Simulation summary

r²SCAN (on a learned potential's structures, which DFT didn't relax again where its forces were small, with any size correction from that potential's own relaxations) run on Sc₂CuTlSe₄ [R3m], ion: Cu, by: vacancy, directions: 1 finished: migration barrier for Cu by vacancies = 0.32 eV